Simulation summary

WMoC (Pmn21)
functional: r2SCAN
formation energy: -0.07 eV per atom

monoclinic sodium triborate (P21)
functional: r2SCAN+rVV10
formation energy: -2.50 eV per atom
lab value: Na2B6O10 (phase not stated): formation enthalpy = -4580.6 kJ/mol